DFT results

Crystal	Space group	Case	Theory	Result
Ti3Cd2	R-3m	at the lattice parameters of Ti3Al2	r2SCAN	mean distance to the nearest neighbour 2.751 Å; mean distance from the Cd site to its 14 nearest neighbours 2.965 Å
SrNbNO2	P4mm	+1.5% shear deformation between [100] and [001]	r2SCAN	mean distance to the nearest neighbour 2.048 Å; shortest distance from N to its first shell of neighbours 1.800 Å; longest distance from N to its first shell of neighbours 1.800 Å
Pb2CdSn2S5	R-3m	(0001)-plane biaxial strain: +1.5%, cell clamped out of plane	r2SCAN	mean distance to the nearest neighbour 2.914 Å; shortest distance from Sn to its first shell of neighbours 2.929 Å; longest distance from Sn to its first shell of neighbours 2.942 Å
AgNi7	P4/mmm	at the lattice parameters of AgCu7	r2SCAN	mean distance to the nearest neighbour 2.495 Å; mean distance from the Ni site to its 12 nearest neighbours 2.565 Å
Sn5S2Se2Te	R3m	at the lattice parameters of Ge5S2Se2Te	r2SCAN	mean distance to the nearest neighbour 2.843 Å; mean distance from the Sn site to its first shell of neighbours 2.856 Å
Bi3AlS6	R3m	at the lattice parameters of Bi3AlSe6	r2SCAN+D3(BJ)	mean distance to the nearest neighbour 2.705 Å; mean distance from the S site to its first shell of neighbours 2.798 Å
Rb2LiIrBr6	P-3m1	at the lattice parameters of Cs2LiIrBr6	r2SCAN	mean distance to the nearest neighbour 2.753 Å; mean distance from the Rb site to its 18 nearest neighbours 4.146 Å
Si6CSn2Ge3	C2	(001)-plane biaxial strain: +1.6%, cell clamped out of plane	r2SCAN	mean distance to the nearest neighbour 2.247 Å; shortest distance from Ge to its first shell of neighbours 2.371 Å; longest distance from Ge to its first shell of neighbours 2.545 Å
Rb4OBrI	I4mm	on the lattice of K4OBrI	r2SCAN	mean distance to the nearest neighbour 2.848 Å; mean distance from the Rb site to its first shell of neighbours 2.620 Å
Be3Zn3S5Se	P3m1	(0001)-plane biaxial strain: +2%, cell clamped out of plane	r2SCAN	mean distance to the nearest neighbour 2.222 Å; shortest distance from Zn to its first shell of neighbours 2.317 Å; longest distance from Zn to its first shell of neighbours 2.386 Å
Mg2Cd3S5	I-4m2	at the lattice parameters of Mg2Cd3Se5	r2SCAN	mean distance to the nearest neighbour 2.606 Å; mean distance from the S site to its 4 nearest neighbours 2.623 Å
Mg2Si2P3Sb	C2	at the lattice parameters of Mg2Si2P3As	r2SCAN	mean distance to the nearest neighbour 2.321 Å; mean distance from the Sb site to its 4 nearest neighbours 2.608 Å
barium indate	P4/mmm	at the lattice parameters of Ba2Sc2O5	r2SCAN	mean distance to the nearest neighbour 2.244 Å; mean distance from the In site to its 5 nearest neighbours 2.087 Å
magnesium cyanamide	R-3m	+2.25% shear deformation between [11-20] and [1-100]	r2SCAN	mean distance to the nearest neighbour 1.463 Å; shortest distance from C to its first shell of neighbours 1.223 Å; longest distance from C to its first shell of neighbours 1.223 Å
Sr4Br3Cl5	Pm	+3.6% shear deformation between [100] and [010]	r2SCAN	mean distance to the nearest neighbour 2.960 Å; shortest distance from Br to its first shell of neighbours 3.029 Å; longest distance from Br to its first shell of neighbours 3.149 Å
BaLa2Ga3	P4/mmm	at the lattice parameters of CaLa2Ga3	r2SCAN	mean distance to the nearest neighbour 3.175 Å; mean distance from the Ba site to its 8 nearest neighbours 3.402 Å